Crystal & Case & Method & sum of net atomic Bader charges over the adsorbate [e] & ΔΦ (after minus before adsorption) [eV] & Highest-frequency harmonic mode of the adsorbate [cm^-1] \\
\hline
OH adsorbed on Ir(111) precovered with 1.2 (EtCp) per nm² & 1.61 nm² cell & rev-vdW-DF2 & -0.46 & 0.05 & 3615 \\